Computed values

rev-vdW-DF2 run on Ru(0001): cyclo[C(CC)CHCHC(CH)CHCH]* → cyclo[C(C)CHCHC(CC)CHCH]* + H* (remark: this method missed its lab check) finished: activation energy (Ea) relative to the adsorbed reactant state = 0.52 eV
r2SCAN+rVV10//rev-vdW-DF2 run on Cl loss from SiClN(C(CH3)(NCH3))(CH3)* to give SiN(C(CH3)(NCH3))(CH3)* + Cl* on the Ni-terminated (100) facet of δ-Ni2Si (axis order b < a < c) (remark: the same calculation in rev-vdW-DF2 missed its lab check; the surface itself rearranges) finished: activation energy (Ea) relative to the adsorbed reactant state = 0.30 eV